Computed values

| crystal | case | functional | remark | result |
|---|---|---|---|---|
| clean Ru(0001) | reaction HfCp(NMe2)3 → Hf(C5H5)(NMe2)2* + NMe2* (HfCp(NMe2)3 = (cyclopentadienyl)tris(dimethylamido)hafnium) at a full inhibitor layer of acetic acid (bound by AcOH → C2H3O2* + ½ H2; 7.6 per nm²), less one molecule per cell,, 1.57 nm² cell | rev-vdW-DF2//r2SCAN+rVV10 | not checked against measurements; from a constrained structure, not a true saddle | transition-state energy relative to the separated reactants 3.95 eV; energy barrier with respect to the adsorbed state 4.49 eV; ΔE_TS, inhibited minus uninhibited surface, each at its best site 5.73 eV |
| reaction Rh(acac)2* + O* → Rh(acac)* + CH3C(O)2CHC(CH3)O* on Rh(211) | acac: acetylacetonate | r2SCAN+rVV10//rev-vdW-DF2 | this method puts whole depositions too far uphill; the slab's lower magnetic state isn't used | Δ_rE for separately adsorbed species 0.23 eV |
| low-density a-InGaZnO4 (ρ = 5.53 g/cm³) | O atom (bonded to 2 Ga and 1 Zn; 2.57 Å from the defect) at interstitial H (charge -1; as H on metal; nearest metals Zn at 1.7 Å, Ga at 1.8 Å, Zn at 2.2 Å, Ga at 2.9 Å and Ga at 3.1 Å) | HSE06 on r2SCAN geometries | such values missed their lab check; a learned potential made the glass; usually not the lowest form at this charge | C_Q(¹⁷O) 4.49 MHz |
| the gas-phase reaction Mo(iPr)Cl5 → MoCl5 + iPr | - | a collision-limit estimate on ωB97M-V//PBE0-D3(BJ) | not checked against measurements; unsure, as CCSD(T) disagrees; at the collision or kT/h limit | maximum possible log10 k∞ at 200 °C, k∞ in s⁻¹ 13.0; maximum possible log10 k∞ at 300 °C, k∞ in s⁻¹ 13.1 |
| a-SiO2 terminated by OH at an areal density of 4.1 nm⁻² | band of the O-H stretch of OH bonded to Si (2 modes per cell) at the reacting site before the step O-H* + SiHCl3 → O-SiHCl2* + HCl, 1.5 nm² cell | rev-vdW-DF2 | not checked against measurements; one small patch, and a learned potential made the glass | IR band intensity per simulation cell (electric field along the surface normal) 61 km/mol |
| amorphous In-Zn oxide (In:Zn = 5:1) | O atom (bonded to 1 In and 2 Zn at 1.93 to 2.07 Å), defect-free, quenched sample 2 | HSE06 on r2SCAN geometries | such values missed their lab check; a learned potential made the glass | C_Q(¹⁷O) 3.58 MHz |
| amorphous In-Ga-Zn-O (In:Ga:Zn = 1:3:6) | Zn atom (bonded to 4 O at 1.95 to 2.01 Å), defect-free, quenched sample 1 | LAK on r2SCAN geometries | such values missed their lab check; a learned potential made the glass | nuclear quadrupole coupling constant C_Q of ⁶⁷Zn 15.2 MHz |
| SiF2 adsorbate on IrSi(011) with Si termination, indexed with axes b < a < c | - | detailed balance with unit sticking on RPBE//rev-vdW-DF2 | the same calculation in rev-vdW-DF2 missed its lab check on binding energies | log10(k_des/s⁻¹) at 200 °C -6.5; log10(k_des/s⁻¹) at 300 °C -2.4; log10(k_des/s⁻¹) at 400 °C 0.4 |
| indium zinc oxide (amorphous, 1 In per 3 Zn) | In atom (neighbours O at 2.03, 2.09, 2.12, 2.24 and 2.26 Å; nearest metal Zn at 3.01 Å; 3.2 Å from the defect) at interstitial H (charge 0; as H on metal; nearest metals Zn at 1.8 Å, Zn at 2.0 Å, In at 2.3 Å, In at 3.0 Å and Zn at 3.1 Å) | HSE06 on r2SCAN geometries | a learned potential made the glass; the structure isn't a minimum in HSE06; this method's Ga and In couplings were 30 to 70% too small in two measured radicals; the isotropic part lacks core polarization; this form is never the stable one in HSE06 | isotropic hyperfine constant A_iso of ¹¹⁵In -44.3 MHz; weakest principal hyperfine coupling to the indium-115 nucleus -43.8 MHz; ¹¹⁵In hyperfine coupling tensor principal component (intermediate in magnitude) -44.2 MHz; ¹¹⁵In hyperfine interaction along the principal axis of strongest coupling -44.9 MHz |
| reaction cyclo[CH(SiCl)CHCHCHCH]* → (Cp)* + SiCl* on Ni/Si-terminated NiSi(010) (axes b < a < c) | - | optB88-vdW//rev-vdW-DF2 | the same calculation in rev-vdW-DF2 missed its lab check | activation barrier relative to the adsorbed reactant 0.66 eV |
| surface reaction PO(ads) → O(ads) + P(ads) on Si-terminated NbSi2(10-12) | - | harmonic transition-state theory on optB88-vdW//rev-vdW-DF2 | the same calculation in rev-vdW-DF2 missed its lab check on barriers; the surface itself rearranges | log₁₀(k_−1/s⁻¹), reverse step, per site with θ = 1 for each reacting adsorbate, T = 300 °C -2.5 |
| perovskite BaTiO3 with 5 Sn for Ti in 8 formula units | one quasi-random cell, stress-free, space group Amm2, pseudocubic axes a ≤ b ≤ c, single domain at 0 K and fixed strain | r2SCAN+rVV10 with PBEsol's Born charges and ε∞ | not checked against measurements | differential permittivity along a averaged over fields from −1 to +1 MV/cm 26.3; polarization change ΔP along a under an applied field of 1 MV/cm 2.24 μC/cm2; energy stored per unit volume at 1 MV/cm in the a direction 1.12 J/cm³ |